Calculations on a neutral Mg vacancy (site 2 of 5) in Mg14AgIn [P4/mmm] (32-atom cell, from the pure elements) with rVV10 (remark: doubtful: it includes the strain energy of another functional's geometry) yield a formation energy of 0.92 eV.
With HSE, we obtain for a neutral vacant Sb site (Va_{Sb}) in Y5Sb3 [#193] (supercell size: 32 atoms, chemical potential limit: Sb-rich) (remark: doubtful: it includes the strain energy of another functional's geometry) a formation energy of 4.47 eV.
Calculations on a neutral Si vacancy (next to 8 Co and 2 Ni) in Co3NiSi2 [Pmn21] (24-atom cell, from the pure elements) with GGA-PBEsol yield a formation energy of 3.59 eV.
With r2SCAN+SOC, we obtain for a neutral Si interstitial (Si_{i}) in GaRh3La2Si4 [#115] (vs. pure elements, 30 atoms/cell) (remark: doubtful: it includes the strain energy of another functional's geometry) a formation energy of 1.49 eV.
With HSE, we obtain for a neutral Al-on-Sb antisite (site 4 of 4) in GaAl3Sb4 [P3m1] (32-atom cell, from the pure elements) (remark: doubtful: it includes the strain energy of another functional's geometry) a formation energy of 2.82 eV.
Calculations on a neutral P vacancy in Mg2Fe3P [R-3m] (24-atom cell, from the pure elements) with MACE-MPA-0 (machine-learned potential) (remark: not the ground state) yield a formation energy of 3.37 eV.
With SCAN+rVV10, we obtain for a neutral vacant Y site (Va_{Y}) (14-fold site) in RuY8 [#189] (supercell size: 27 atoms, chemical potential limit: Y-rich) (remark: doubtful: it includes the strain energy of another functional's geometry) a formation energy of 2.72 eV.
Calculations on a neutral O vacancy (6-fold site) in NaYO2 [C2/c] (32-atom cell, from the pure elements) with GGA-PBEsol yield a formation energy of 6.66 eV.
With HSE, we obtain for a neutral vacant Fe site (Va_{Fe}) in Fe2CdO4 [#141] (vs. pure elements, 28 atoms/cell) (remark: doubtful: it includes the strain energy of another functional's geometry) a formation energy of 8.36 eV.
With BEEF-vdW, we obtain for a neutral Hf-on-Ru antisite defect (Hf_{Ru}) in NiRuHfSi2 [#119] (vs. pure elements, 25 atoms/cell) (remark: doubtful: it includes the strain energy of another functional's geometry) a formation energy of 2.19 eV.
Calculations on a neutral H interstitial in Zr2O [P-31m] (27-atom cell, Zr-rich) with GGA-PBEsol yield a formation energy of -0.92 eV.
With PET-OMAD-S (machine-learned potential), we obtain for a neutral vacant W site (Va_{W}) (next to 3 Ti and 11 W) in W6Ti [#166] (supercell size: 28 atoms, chemical potential limit: Ti-rich) a formation energy of 4.42 eV.
With HSE, we obtain for a neutral Zn vacancy (site 4 of 7) in CaPdZn11 [P-1] (26-atom cell, from the pure elements) (remark: doubtful: it includes the strain energy of another functional's geometry) a formation energy of 0.71 eV.
With r²SCAN, we obtain for a neutral vacant Cd site (Va_{Cd}) in Cd4AsSe2I [#121] (vs. pure elements, 32 atoms/cell) a formation energy of 3.00 eV.
With r²SCAN, we obtain for a neutral Y vacancy in K2YScTe4 [P2/m] (32-atom cell, from the pure elements) a formation energy of 7.18 eV.
With HSE, we obtain for a neutral Pd-on-La antisite (next to 12 Si) in La2PdSi3 [P6/mmm] (24-atom cell, from the pure elements) (remark: doubtful: it includes the strain energy of another functional's geometry) a formation energy of 3.63 eV.
With GGA-PBEsol, we obtain for a neutral Te vacancy (site 3 of 4) in Cd2HgSeTe2 [P3m1] (36-atom cell, from the pure elements) a formation energy of 1.40 eV.
With optB86b-vdW, we obtain for a neutral Sn-on-Te antisite defect (Sn_{Te}) in SnIn2Te [#122] (vs. pure elements, 32 atoms/cell) (remark: doubtful: it includes the strain energy of another functional's geometry) a formation energy of 0.97 eV.
With PET-OMat-S (machine-learned potential), we obtain for a neutral As-on-Al antisite defect (As_{Al}) (site 1 of 3) in ordered Ga0.5Al0.5As0.5Sb0.5 [#1] (vs. pure elements, 36 atoms/cell) a formation energy of 1.72 eV.
With r²SCAN, we obtain for a neutral Zn-on-Cd antisite defect (Zn_{Cd}) (site 2 of 2) in ordered Cd0.5Zn0.5O [#160] (vs. pure elements, 32 atoms/cell) a formation energy of -0.97 eV.
With MACE-MPA-0 (machine-learned potential), we obtain for a neutral vacant C site (Va_{C}) (site 2 of 2) in GaV8C4 [#2] (vs. pure elements, 26 atoms/cell) a formation energy of 2.14 eV.
Calculations on a neutral O interstitial (O_{i}) in VFeO4-IV (vs. pure elements, 24 atoms/cell) with GGA-PBEsol (remark: not the ground state; doubtful: it includes the strain energy of another functional's geometry) yield a formation energy of 2.20 eV.
Calculations on a neutral C interstitial in TiCoAl4 [Amm2] (36-atom cell, from the pure elements) with r²SCAN yield a formation energy of 1.14 eV.
Calculations on a neutral Al interstitial (Al_{i}) in Al2GaY8 [#2] (vs. pure elements, 33 atoms/cell) with BEEF-vdW (remark: doubtful: it includes the strain energy of another functional's geometry) yield a formation energy of -0.06 eV.